| Crystal | Symmetry | System | Functional | Remark | Result |
|---|---|---|---|---|---|
| tetragonal SnLaSe | No. 129 | - | r2SCAN, for the best-conducting or the mean polarisation | above a zero of ε1 at 2.07 eV that is too damped to count | lowest plasmon energy (best-conducting or mean polarization) 13.93 eV |
| Ni2CrWO8 | Amm2 | - | Meep, on r2SCAN with the gap of HSE06 | - | wire-grid PER at 193 nm 49.7 dB; 193 nm transmittance as a wire-grid polarizer 28 % |
| Ba2WO6 | P21/c | temperature: 300 | Boltzmann equation in PET-MAD, on a structure that the potential relaxed and DFT didn't | - | mean relative phonon linewidth at 300 K (BTE, machine-learning potential) 9.80 % |
| tetragonal Nb$_{13}$Ta$_6$Bi$_4$O$_{13}$ | No. 99 | (001) surface plane | r²SCAN | - | surface energy γ 0.41 J m⁻² |
| hexagonal Be$_3$IrLa$_3$B$_2$ | No. 189 | - | r²SCAN | - | maximum magnetic moment on an individual atom 0.12 Bohr magnetons; saturation magnetization 0.10 T; absolute spin polarisation at the Fermi level 28 % |
| tetragonal Sc$_2$TeO$_6$ (scandium tellurate) | No. 136 | - | r²SCAN | - | theoretical density 4.90 g/cm3; formation energy ΔE$_{cp}$ relative to the most competing phases 11 meV atom⁻¹; crystal binding energy relative to isolated atoms 5.73 eV atom⁻¹ |
| monoclinic Nb$_2$CeCaO$_8$ | No. 5 | - | GGA-PBEsol | - | calculated smallest direct gap 1.76 eV |
| orthorhombic Ce$_3$La$_2$CaBa$_2$O$_{12}$ | No. 38 | - | HSE | - | calculated E$_g$ 3.96 eV |
| orthorhombic NiReB | No. 62 | - | r²SCAN | - | E$_f$ -0.25 eV atom⁻¹ |
| tetragonal NbZrCN | No. 123 | spin-orbit: if heavy | r²SCAN | - | Allen-Dynes logarithmic average frequency ω$_{ln}$ (r2SCAN, any SOC correction included) 23.9 meV; λ$_L$ (clean limit) 38 nm; ξ$_{clean}$ (r²SCAN, incl. spin-orbit coupling correction, if any) 33 nm; relative width of the superconducting gap distribution on the Fermi surface in r2SCAN, with any spin-orbit coupling correction 38 %; r2SCAN λ⟨ω²⟩ with spin-orbit correction where applied 1344 meV² |
| orthorhombic Cu$_2$BaO$_4$ | No. 65 | start: r²SCAN | GW (G0W0 from r2SCAN) | - | calculated E$_g$ 2.64 eV |
| Cu2BeSnTe4 | I-4 | - | r2SCAN+rVV10 | - | modulus of rigidity (G) 28 GPa; elastic modulus (E) 71 GPa |